DFT results

When the initial uptake of tetrakis(dimethylamido)hafnium with no inhibitor on clean (111) surface of iridium in comparison with amorphous HfO2 bearing 6.7 OH per square nanometer (p_precursor = 10 Pa) is calculated with transition-state theory on optB88-vdW//r2SCAN+rVV10 (no better than guessing on published processes) (remark: r2SCAN+rVV10 missed its lab check on sticking probabilities; first steps on ideal surfaces, not a film's selectivity; one patch of a glass that a learned potential made; this approach missed its lab check on selectivity; uptake on Ir(111) may be too high), the log10 of the uptake rate ratio of Ir(111) to HfO2 at 150 °C is 0.0, the log10 of the uptake rate ratio of Ir(111) to HfO2 at 250 °C is 0.0 and the log10 of the uptake rate ratio of Ir(111) to HfO2 at 350 °C is 0.0.